When the reaction N-H* + AlCl3 → N-AlCl2* + HCl (first ligand exchange) on TiN(111) where the next N layer is entirely NH (A = 0.93 nm² per surface cell) is calculated with r2SCAN+rVV10, the Al-N bond length of the newly formed bond in the product is 1.86 angstrom.